Computed values

Compound & Case & Theory & Remark & Thermochemical threshold energy at 0 K [eV] \\
\hline
electron-impact ion-pair formation from gas-phase MoOS giving MoS⁺ and O⁻ & - & ωB97M-V//ωB97X-D3(BJ) & not checked against measurements & 12.04 \\
gas-phase dissociative ionization e⁻ + C6H5Br → Ph + Br⁺ + 2 e⁻ & parent molecule: bromobenzene & PBE0-D3(BJ)//ωB97X-D3(BJ) & - & 15.23 \\
gas-phase dipolar dissociation e⁻ + HfH → Hf⁺ + H⁻ + e⁻ & - & B2GP-PLYP-D3(BJ)//ωB97X-D3(BJ) & not checked against measurements; includes a large, rough spin-orbit shift; an atom's spin-orbit lowering may be too small & 8.63 \\
H⁻ production by DEA to gas-phase SiH(OH)$_{2}$ with Si(OH)$_{2}$ as the neutral fragment & - & PBE0-D3(BJ)//ωB97X-D3(BJ) & not checked against measurements & 1.21 \\
Cl⁻ production by DEA to gas-phase SiFClBrI with SiFBrI as the neutral fragment & - & r2SCAN-D4//ωB97X-D3(BJ) & not checked against measurements & 0.91 \\
the gas-phase dissociative ionization e⁻ + MoMe(CO)3 → MoMe(CO)2⁺ + CO + 2 e⁻ & - & B2GP-PLYP-D3(BJ)//ωB97X-D3(BJ) & not checked against measurements & 9.07 \\
OH⁻ formation from gaseous SiF(OH)$_{2}$ by electron-induced ion-pair dissociation, leaving SiF(OH)⁺ & - & ωB97M-V//ωB97X-D3(BJ) & not checked against measurements & 11.40 \\
gas-phase ion-pair formation e⁻ + CoMe(CO) → Co(CO)⁺ + CH3⁻ + e⁻ & - & PBE0-D3(BJ)//ωB97X-D3(BJ) & not checked against measurements & 9.66 \\